First-principles data

compound & space group & theory & result \\
\hline
hexagonal RbTaS₂ & P6₃/mmc & r2SCAN & incompressibility 80 GPa \\
BeCl2 & Pa-3 & PBE0 & net spin moment 0.00 μ_B/atom \\